Calculated properties

Formula	Space group	Case	lab value	Method	Remark	Result
In$_{2}$Ga$_{4}$P$_{3}$Sb$_{3}$	Pmm2	neutral indium antisite on the gallium site (In$_{Ga}$) (next to 4 P), 24 atoms per supercell, pure elements as reference	-	SevenNet-l3i5 (machine-learned potential)	-	formation energy 0.07 eV
alpha-SnO	P4/nmm	-	formation enthalpy = -68.4 kcal/mol (single crystal, 298 K)	DFT-LDA	doubtful: it includes the strain energy of another functional's geometry	formation energy -1.52 eV/atom